aqueous cleavage of the Si-O bond of Si(CH2SiH3)(OH)2-OSiH3 (a cluster model of a low-k film or a silane's monolayer) by acid hydrolysis with H3O⁺, 3 further explicit waters, etchant at 1 mol/L, associative path by ωB97M-V/C-PCM//B3LYP-D4 (remark: this method missed its lab check; probably too high, as the hydronium must stay beside the bond) => Gibbs energy of the reactant complex relative to the separated reactants (25 °C) 32.4 kJ/mol, Gibbs energy of the first transition state relative to the separated reactants (Si-O forms and H transfer, 25 °C) 99.6 kJ/mol, Gibbs energy of the intermediate relative to the separated reactants (adduct, 25 °C) 80.1 kJ/mol, Gibbs energy of the second transition state relative to the separated reactants (Si-O breaks and H transfer, 25 °C) 90.6 kJ/mol, Gibbs energy of the product complex relative to the separated reactants (25 °C) 54.3 kJ/mol
a-In–Ga–Zn–O with cation ratio In:Ga:Zn = 4:2:3, Zn atom (bonded to 4 O; 3.43 Å from the defect) at interstitial H (charge -1; as H on metal; nearest metals In at 1.9 Å, Ga at 2.0 Å, Ga at 2.1 Å, Ga at 2.8 Å and Zn at 3.4 Å) by LAK on r²SCAN geometries (remark: such values missed their lab check; a learned potential made the glass; usually not the lowest form at this charge) => quadrupole coupling C_Q of ⁶⁷Zn -20.2 MHz
rock-salt TaC (space group Fm-3m), interstitial H, in the lowest form on its migration path by RPBE (remark: not checked against measurements) => lowest principal value of the elastic dipole (positive if it expands the crystal) 3.8 eV, middle principal value of the elastic dipole (positive if it expands the crystal) 8.0 eV, highest principal value of the elastic dipole (positive if it expands the crystal) 8.0 eV
interface between two Si-terminated fluorite NiSi2(111) slabs with 8 interfacial F atoms per nm², listed from the bottom up, close-packed rows parallel, the two leads twinned by r2SCAN meta-GGA (remark: an idealized interface; a lower structure may exist) => net Bader charge per area of the F -7.1 e/nm²
sodium (space group P63/mmc, hexagonal) by PBEsol + Boltzmann transport with electron-phonon scattering => phonon-limited resistivity at 295 K (along a) 3.40 μΩ cm, phonon-limited resistivity at 295 K (along c) 3.41 μΩ cm, phonon-limited resistivity at 295 K (from the conductivity's mean over directions) 3.40 μΩ cm, electron mean free path at 295 K, as ρλ over the phonon-limited resistivity 41.0 nm
m-phase ZrO2 (P21/c) containing lutetium at 6.25% and tantalum at 6.25% of all cations, stress-free, one quasi-random Zr28Lu2Ta2O64 cell by r²SCAN+rVV10 (remark: not checked against measurements) => Hill bulk modulus 166 GPa, Hill shear modulus 92 GPa
bare MgO (100) substrate, Hf atom (bonded to 4 N, and to O of the surface) of intact adsorbed Hf(NMe2)4, coverage 0.71 per nm² by r²SCAN+rVV10 => shortest bond length Hf-N 2.07 Å, longest bond length Hf-N 2.15 Å, bond length Hf-O (to the surface) 2.23 Å, height above the adsorbate-free surface's top heavy atom 2.6 Å
a Si dangling bond (backed by three N) near the interface of Si3N4 on the polar faces of GaN, 1.0 Å into the amorphous Si3N4 from interface 2, the N face, (000-1), of GaN against Si3N4, total charge 0, reaction: Si• + H2S → Si-SH + H by r2SCAN meta-GGA (remark: one path at one site in one model; the bonds that change differ from those named; the end was held apart, and is no minimum; the path dips below its end; not checked against measurements) => energy of the final state relative to the neutral dangling bond alone and H2S in the gas 1.36 eV
perovskite LaScO3, (001) film at +1% biaxial strain, space group P21/m, pseudocubic axes a ≤ b by DFT-LDA (remark: the same calculation in PBEsol on the r2SCAN+rVV10 structure missed its lab check) => optical permittivity along a 5.14, optical permittivity along b 4.98, optical permittivity along c 5.14
wurtzite AlN with 16.7% Sc on the cation sublattice, (0001) film at +3% biaxial strain, one quasi-random Al40Sc8N48 cell by r²SCAN+rVV10 (remark: this method missed its lab check) => electromechanical coupling kt² 26.6 %
amorphous Al2O3 surface at a coverage of 7.2 OH per nm², C atom (bonded to 3 H and C; one of 3 alike) of intact adsorbed tBuNH2, coverage 0.90 per nm² by r²SCAN ΔSCF on r²SCAN+rVV10 geometries (remark: one small patch, and a learned potential made the glass; the surface is metastable, as it has a lower form) => core-level C 1s binding energy (from the vacuum level of the adsorbate-free surface, calibrated to one measured line) 290.58 eV
bond-breaking step that turns adsorbed CH3N(CH3)CH2CHN(CH2)CH3 into adsorbed CH3N(CH3)CH2CHN(CH)CH3 plus hydrogen adatom on Al/Co-terminated CoAl(110) by RPBE//rev-vdW-DF2 (remark: not checked against measurements) => reaction energy (each species adsorbed separately) -0.50 eV
Ge(100)-(2×1), with one SH and one H on each dimer, and every SH on the same side of the row by r²SCAN+rVV10 (remark: a thin slab's edges, which may be those of its other face) => valence band maximum relative to the vacuum level -5.37 eV, conduction band minimum relative to the vacuum level -4.07 eV
reaction AlH(acac)* → Al(acac)* + H* on Al/Rh-terminated RhAl(110), acac: acetylacetonate by optB88-vdW//rev-vdW-DF2 (remark: the same calculation in rev-vdW-DF2 missed its lab check; an earlier saddle may be higher) => activation barrier from the adsorbed reactant 0.05 eV
clean (0001) facet of Ru, reaction [C4H9S]* + Ru(tmm)(CO)3 → [C4H9S]Ru(tmm)(CO)2* + CO (Ru(tmm)(CO)3 = tricarbonyl(trimethylenemethane)ruthenium) at a full inhibitor layer of butanethiol (bound by BuSH → C4H9S* + ½ H2; 5.7 per nm²), less one molecule per cell,, 1.57 nm² cell by optB88-vdW//r²SCAN+rVV10 (remark: not checked against measurements; from a constrained structure, not a true saddle; the true top may be higher) => transition-state energy (relative to the separated reactants) 1.31 eV, activation barrier (from the adsorbed state) 2.00 eV
gas-phase reaction SiH3Me + NH3 → SiH3(NH2) + CH4 by CCSD(T)//PBE0-D3(BJ) => reaction enthalpy at 298 K -48.1 kJ/mol
glassy InGaZnO4, O atom (bonded to 2 In and 2 Ga; 3.44 Å from the defect) at an O vacancy holding one H (charge -1; as H on metal; the missing O was bonded to 3 In and 1 Zn; nearest metals Zn at 1.7 Å, In at 2.0 Å, In at 2.3 Å, In at 2.3 Å and Zn at 3.0 Å) by r2SCAN meta-GGA (remark: such values missed their lab check; a learned potential made the glass; it may ionize in a larger cell; metals trap two of the electrons, and in HSE06 such forms are almost never as stable as charge +1) => quadrupole coupling C_Q of ¹⁷O 2.33 MHz, field-gradient asymmetry η 0.87
uncovered (111) face of iridium, surface Ir atom (bonded to 9 Ir, and to Mo of the adsorbate; 0.1 Å above the adsorbate-free surface's top heavy atom) beside the adsorbed product of the step MoO2Cl2 → MoO2Cl* + Cl*, coverage 0.98 per nm² by RPBE ΔSCF on r²SCAN+rVV10 geometries (remark: its lab check passed, but had no case like this; the product may have lower forms) => core-level Ir 4f7/2 binding energy (from the Fermi level, calibrated to one measured line) 60.58 eV, core-level Ir 4f7/2 binding-energy shift (relative to the substrate's own line) -0.23 eV
reaction Al(C2H5)F2* → Al(C2H5)F* + F* on γ-TiAl(110) by non-spin-polarized r²SCAN+rVV10//rev-vdW-DF2 (remark: the same calculation in rev-vdW-DF2 missed its lab check; these minima needn't be the lowest) => forward barrier from the local minimum just before the transition state 0.715 eV, reverse barrier from the local minimum just after the transition state 0.194 eV
gas-phase dissociation V(OiPr) → V + OiPr by CCSD(T)//ωB97X-D3(BJ) (remark: not checked against measurements; a ground state's spin is unsure) => bond dissociation energy at 0 K 4.00 eV
a-SiO2 with a surface OH coverage of 4.1 per nm², bis(tert-butylimido)bis(dimethylamido)molybdenum adsorbed on a full inhibitor layer of trimethoxy(propyl)silane (bound by Si(nPr)(OMe)3 + H* → SiC5H13O2* + CH4O; 2.8 per nm²), 1.45 nm² cell, gas at 10 Pa by transition-state theory on ωB97M-V//r²SCAN+rVV10 (remark: not checked against measurements; one patch of a glass that a learned potential made; the slab has a lower form; with estimated vibrations) => log10 of the equilibrium fractional coverage by the intact molecule, ignoring reactions (250 °C) -7.5
Co impurity at the fcc Cu Σ9[1-10](111)/(-1-15) asymmetric tilt grain boundary, substituting for Cu 3.2 Å from the boundary plane, one solute atom per 1.00 nm² by r2SCAN meta-GGA (remark: this method missed its lab check) => segregation energy from a substitutional site in bulk Cu (negative if bound) 0.01 eV
H⁺ elimination from WH2Cl2⁺ in vacuum to yield WHCl2 by ωB97M-V//ωB97X-D3(BJ) (remark: not checked against measurements) => dissociation energy at 0 K 8.13 eV
gaseous WCl2Br, name: bromodichlorotungsten by B2GP-PLYP-D3(BJ)//ωB97X-D3(BJ) (remark: not checked against measurements) => vertical ionization energy 8.21 eV, vertical electron affinity 1.55 eV, adiabatic electron affinity 1.82 eV, anion vertical detachment energy 2.52 eV
gas-phase reaction MoO2(iPr-amd)2 → MoO(iPr-amd)2 + O, iPr-amd: N,N'-diisopropylacetamidinato by PBE0-D3(BJ) => Mo-O distance to the leaving ligand in the reactant 1.686 Å, total Wiberg-Mayer bond order to the leaving ligand 1.79, relaxed force constant of the bond that breaks 771 N/m, Bader charge on the leaving ligand in the reactant -0.86 e, electronic dissociation energy to unrelaxed fragments 675 kJ/mol
Mn at the Σ5 (310)[001] symmetric tilt boundary in body-centred cubic Mo, substituting for Mo, 6.37 solute atoms per nm² by r2SCAN meta-GGA (remark: the functionals differ on the solute's moment) => magnetic moment of the Mn solute 2.97 μB
formation of [Sn(NH3)(H2O)5]²⁺ from [Sn(H2O)5]²⁺ and NH3 in water by PBE0-D3(BJ)/SMD//B3LYP-D4 with 12 explicit outer waters (remark: the same calculation in ωB97M-V/SMD missed its lab check; the method's mean absolute error on like measurements is 2.2 log units) => log10 of the binding constant at 25 °C -0.9
reaction SeCl(SH)(g) → Se(SH)(g) + Cl(g) by r²SCAN-D4//ωB97X-D3(BJ) (remark: not checked against measurements) => bond dissociation energy at 0 K 2.40 eV
a-WO3 with 4.1 OH/nm² (W native oxide model), reaction butanal → C4H7O* + H* (as an enolate), 1.46 nm² cell, gas at 10 Pa by transition-state theory on r²SCAN+rVV10 (remark: this method missed its lab check on sticking probabilities; a lower path may exist; one patch of a glass that a learned potential made; the product can fall back, so it assumes a further step that takes 1 s; with estimated vibrations) => log10 of the net rate per site in s⁻¹, ignoring competing reactions (150 °C) -12.9, log10 of the net rate per site in s⁻¹, ignoring competing reactions (250 °C) -13.3, log10 of the net rate per site in s⁻¹, ignoring competing reactions (350 °C) -13.5, log10 of the net rate per site in s⁻¹, ignoring competing reactions (450 °C) -13.6
stack of MoSe2, WSe2 and WSe2 (bottom to top) in AbA BaB CbC stacking, sites lettered from the bottom, anions in capitals, strained to a common lattice by HSE06 on r²SCAN+rVV10 geometries (remark: not checked against measurements) => share of the conduction band minimum on layer 2 from the bottom 0.00 %, share of the conduction band minimum on layer 3 from the bottom 0.00 %
the gas-phase reaction Ti(OtBu)4 + H2O → Ti(OH)(OtBu)3 + tBuOH by r²SCAN-D4//PBE0-D3(BJ) (remark: not checked against measurements; the saddle lies below the separated products; the barrier from the reactants' complex may be much higher) => activation enthalpy at 298 K (one step, from separated reactants) 14.0 kJ/mol
Si(SiH3)3-F + H2O (aqueous Si-F cleavage assisted by HF, cluster model of halogen-etched Si), 3 further explicit waters, etchant at 1 mol/L, associative path by ωB97M-V/SMD//B3LYP-D4 (remark: this method missed its lab check) => Gibbs energy barrier at 25 °C (largest rise from the reactants or any minimum reached first) 68.3 kJ/mol, log10 of the Eyring rate per bond in s⁻¹ (25 °C, 1 mol/L of etchant) 0.8, log10 of the second-order Eyring rate constant per bond in L mol⁻¹ s⁻¹ (25 °C, dilute limit) 0.8